Simulation summary

rhombohedral Al$_{2}$NP in R3m, Se$_\text{P}$, 1 out of 7; revPBE+D3(BJ); computed energy of the lowest unoccupied state relative to the highest occupied state 0.000 eV
wurtzite AlN in P63mc, C substituting for N, 2.78% C; PBE+D3; computed widest DOS gap near the Fermi level E$_{F}$ 3.562 eV; computed energy of the lowest unoccupied state relative to the highest occupied state 0.249 eV; vs expt.: undoped AlN (2H, P63mc): band gap = 6.2 eV (direct)